Crystal  Space group  Functional  Result
NaLiS  P63/mmc  r2SCAN, of the electrons alone, at long wavelengths  n_max − n_min 0.089; refr. index 1.918
WVNaO6  P1  r²SCAN  E_ST (electron) 0.30 eV; electron polaron level depth (E_CBM − ε_pol) 1.05 eV